Simulation summary

r2SCAN meta-GGA predicts that Ga8Se (I4/mmm) has a D_calc of 6.20 g/cm³, a ΔE vs. competing phases of 310 meV atom⁻¹, a cohesive energy per atom of 2.65 eV per atom and a total DOS at the Fermi energy of 0.40 per eV per atom.
r2SCAN meta-GGA gives N3Sc2Ti (P-3m1) a D_calc of 4.68 g/cm³, a ΔE vs. competing phases of 1 meV atom⁻¹, a cohesive energy per atom of 6.62 eV per atom and a total DOS at the Fermi energy of 0.22 per eV per atom.
r2SCAN+rVV10 gives zinc-blende InAs (F-43m) a D_calc of 5.60 g/cm³, a ΔE vs. competing phases of -274 meV atom⁻¹ and a cohesive energy per atom of 3.21 eV per atom. In the lab, it shows a density of 5.67 g/cm³ (cubic, 298 K) and a cohesive energy of 549 kJ/mol (zinc blende).
r2SCAN+U predicts that K2NiF4-type CoLaO4Sr (I4mm) has a D_calc of 6.53 g/cm³.
r2SCAN+U predicts that CsFeO2 (Fd-3m) has a D_calc of 4.71 g/cm³ and a ΔE vs. competing phases of 23 meV atom⁻¹.
r2SCAN meta-GGA gives SrLa2WO7 (P21/c) a D_calc of 7.01 g/cm³, a ΔE vs. competing phases of -17 meV atom⁻¹ and a cohesive energy per atom of 6.69 eV per atom.
HSE06 hybrid DFT gives Ba3Mo2O9 (R-3c) a D_calc of 5.99 g/cm³.
r2SCAN+rVV10 gives GdPdSi3 (P2/m) a D_calc of 6.46 g/cm³, a ΔE vs. competing phases of 42 meV atom⁻¹, a cohesive energy per atom of 5.31 eV per atom and a total DOS at the Fermi energy of 0.21 per eV per atom.
r2SCAN meta-GGA gives Ba4O6Sn (R-3c) a D_calc of 6.36 g/cm³, a ΔE vs. competing phases of 32 meV atom⁻¹ and a cohesive energy per atom of 5.22 eV per atom.
r2SCAN meta-GGA predicts that Sc6NpO12 (R-3) has a D_calc of 5.17 g/cm³, a ΔE vs. competing phases of -1 meV atom⁻¹ and a cohesive energy per atom of 6.99 eV per atom.
r2SCAN+rVV10 predicts that YCuW2O8 (P2/c) has a D_calc of 7.51 g/cm³, a ΔE vs. competing phases of 15 meV atom⁻¹ and a cohesive energy per atom of 6.51 eV per atom.
r2SCAN meta-GGA gives Sc2Mo (C2/m) a D_calc of 4.92 g/cm³, a ΔE vs. competing phases of 159 meV atom⁻¹, a cohesive energy per atom of 4.40 eV per atom and a total DOS at the Fermi energy of 0.82 per eV per atom.